First-principles data

[r2SCAN] Hf3Zr2N4 (space group C2/m): minimum first-shell distance around Hf = 2.207 Å, distance from hafnium to the furthest atom in its first coordination sphere = 2.288 Å
[r2SCAN] HfNb3O8 (space group R-3m), biaxially strained by -2% in the (0001) plane (remark: doubtful): minimum first-shell distance around Hf = 2.166 Å, distance from hafnium to the furthest atom in its first coordination sphere = 2.226 Å
[r²SCAN+D3(BJ)] Ti2HfS4Se2 (space group Cm): minimum first-shell distance around Hf = 2.508 Å, distance from hafnium to the furthest atom in its first coordination sphere = 2.654 Å
[r2SCAN] Hf2O3 (space group C2/m): minimum first-shell distance around Hf = 2.101 Å, distance from hafnium to the furthest atom in its first coordination sphere = 2.229 Å
[HSE06+D3] HfZrSeO5 (space group Pm): minimum first-shell distance around Hf = 2.136 Å, distance from hafnium to the furthest atom in its first coordination sphere = 2.193 Å
[r²SCAN+D3(BJ)] HfZr3S8 (space group C2/m): minimum first-shell distance around Hf = 2.536 Å, distance from hafnium to the furthest atom in its first coordination sphere = 2.541 Å
[r²SCAN+rVV10] VHf3S4Te4 (space group P3m1), +3.6% shear strain between [11-20] and [0001]: minimum first-shell distance around Hf = 2.520 Å, distance from hafnium to the furthest atom in its first coordination sphere = 2.568 Å
[r2SCAN] HfMoSn2S8 (space group C2/m): minimum first-shell distance around Hf = 2.544 Å, distance from hafnium to the furthest atom in its first coordination sphere = 2.549 Å
[r2SCAN] HfTaV2C4 (space group C2/m): minimum first-shell distance around Hf = 2.245 Å, distance from hafnium to the furthest atom in its first coordination sphere = 2.248 Å
[HSE06] BaHfSb2O8 (space group C2/m): minimum first-shell distance around Hf = 2.021 Å, distance from hafnium to the furthest atom in its first coordination sphere = 2.085 Å
[r2SCAN] Hf2CoSi2 (space group C2/m): minimum first-shell distance around Hf = 2.647 Å, distance from hafnium to the furthest atom in its first coordination sphere = 3.474 Å
[r²SCAN+D3(BJ)] HfTa2Te6 (space group C2/m): minimum first-shell distance around Hf = 2.832 Å, distance from hafnium to the furthest atom in its first coordination sphere = 2.862 Å
[r2SCAN] Hf2IrSi2 (space group C2/m): minimum first-shell distance around Hf = 2.681 Å, distance from hafnium to the furthest atom in its first coordination sphere = 3.442 Å